DFT results

At the r2SCAN level, In_Zr in a-Zr₄₁Si₁₁N₄₈ (mean over sites) (remark: not checked against measurements; a learned potential made the glass; some hops differ from the host atom's; sites were chosen for an easy hop of the host's atom) shows a binding energy to a neighbouring Zr vacancy (positive if they attract) of -0.21 eV.